Crystal & Case & Theory & Remark & Result \\
\hline
elementary step Hf(NH2)Cl2* → Hf(NH2)Cl* + Cl* at the Hf/N-terminated (100) surface of HfN & - & r2SCAN+rVV10//rev-vdW-DF2 & the same calculation in rev-vdW-DF2 missed its lab check & activation energy from the adsorbed reactant 0.37 eV \\
formation of CH3* and SiF3* from SiF3CH3* on (10-11)-oriented hexagonal MoSi2 with a terminating Si layer & - & optB88-vdW//rev-vdW-DF2 & the same calculation in rev-vdW-DF2 missed its lab check & activation energy from the adsorbed reactant 2.01 eV; saddle-point energy with respect to the gaseous reactant 1.61 eV \\
elementary step SiF3* → SiF2* + F* at the Ni/Si-terminated (111) surface of NiSi & - & rev-vdW-DF2 & this method missed its lab check & activation energy from the adsorbed reactant 0.63 eV \\
reaction Al(CH3CH(CH2)CH3)2(N(CH3)2)* → Al(CH3CH(CH2)CH3)2* + N(CH3)2* on Al-terminated γ-TiAl(110) & - & optB88-vdW//rev-vdW-DF2 & the same calculation in rev-vdW-DF2 missed its lab check & activation energy from the adsorbed reactant 0.68 eV; saddle-point energy with respect to the gaseous reactant -1.28 eV \\
the reaction C2H5* → C2H4* + H* on Cu(111) & - & optB88-vdW//rev-vdW-DF2 & the same calculation in rev-vdW-DF2 missed its lab check & activation energy from the adsorbed reactant 0.81 eV \\
elementary step Ta(NH3)* → Ta(NH2)* + H* on the N-terminated (10-11) surface of ε-phase TaN & - & r2SCAN+rVV10//rev-vdW-DF2 & the same calculation in rev-vdW-DF2 missed its lab check; the barrier may be too low, as DFT didn't follow the whole path & activation energy from the adsorbed reactant 0.33 eV \\
formation of 2 H* from surface-bound H2 on the (111) facet of Rh with an adlayer of 2.5 acetylacetonate ligands per nm² & 1.57 nm² cell, acac: acetylacetonate & rev-vdW-DF2 & this method missed its lab check on clean surfaces' barriers & activation energy from the adsorbed reactant 0.05 eV; Ea,rev (from separately adsorbed products) 0.35 eV; saddle-point energy with respect to the gaseous reactant -0.30 eV \\
the reaction N2* → 2 N* on Si-terminated NbSi2(10-12) & - & rev-vdW-DF2 & this method missed its lab check & activation energy from the adsorbed reactant 0.60 eV; saddle-point energy with respect to the gaseous reactant 0.15 eV \\